Computed values

monoclinic Y4Sc3Pd2 [C2/m] / r2SCAN meta-GGA / net moment: 0.00 μB/atom
BaNiSi2 [Pmmn] / r2SCAN meta-GGA / electrons per atom (filled shells, Ba 5p): 5.9 / band centre from the Fermi level (filled shells, Ba 5p): -13.64 eV / electrons per atom (filled shells, Ni 3d): 8.9 / band centre from the Fermi level (filled shells, Ni 3d): -2.45 eV / electrons per atom (filled shells, Si 3p): 3.2 / band centre from the Fermi level (filled shells, Si 3p): -3.52 eV
orthorhombic FrNiFeF6 [Imma] / HSE06 hybrid DFT / calculated least direct gap: 3.52 eV / calculated band gap with spin-orbit coupling: 3.38 eV
Sc4TiAl3 [P4/mmm] / r2SCAN meta-GGA / field gradient Vzz (Sc): 0.55 ×10²¹ V/m² / field gradient's asymmetry (Sc): 0.77 / quadrupole coupling size (Sc): 2.94 MHz / highest NQR line (Sc): 0.591 MHz / field gradient Vzz (Ti): 0.07 ×10²¹ V/m² / field gradient's asymmetry (Ti): 0.00
orthorhombic CsLuZnSe3 [Cmcm] / r2SCAN+rVV10 / mean electron mass: 0.53 m_e
monoclinic Rb2K(CO3)2 [C2/m] / r2SCAN meta-GGA / plasma frequency: 0.52 eV / rms Fermi velocity: 0.43 ×10⁵ m/s / resistivity times mean free path: 83.6 ×10⁻¹⁶ Ω m² / lowest plasma frequency: 0.15 eV / highest plasma frequency: 0.72 eV / resistivity times mean free path along best axis: 44.7 ×10⁻¹⁶ Ω m²
triclinic C7H7N2O8Pr [P-1] / r2SCAN+rVV10 / bulk modulus: 30 GPa
trigonal Sr3MgGe2O8 [P-3m1] / r2SCAN meta-GGA / mean Bader charge (Sr): 1.64 e / mean Bader charge (Mg): 1.77 e / mean Bader charge (Ge): 2.41 e / mean Bader charge (O): -1.44 e
orthorhombic BaNpS3 [Pnma] / r2SCAN+rVV10 / bulk modulus: 65 GPa
orthorhombic NiPd4Pt2 [Cmmm] / r2SCAN meta-GGA / interband ε2 (3 eV): 10 / interband ε2 (5 eV): 4.6
monoclinic Y6GaSe3S2 [C2/m] / r2SCAN meta-GGA / reflectance (450 nm): 27 % / reflectance (550 nm): 29 % / reflectance (633 nm): 36 % / reflectance (650 nm): 38 %
monoclinic Rb3Ce2AcS6 [C2/m] / r2SCAN+rVV10 / electrons per atom (filled shells, Rb 4p): 6.0 / band centre from the valence band top (filled shells, Rb 4p): -11.72 eV / electrons per atom (filled shells, Ce 5d): 1.7 / electrons per atom (filled shells, Ce 4f): 1.2 / band centre from the valence band top (filled shells, Ce 4f): -0.25 eV / electrons per atom (filled shells, Ac 6d): 1.7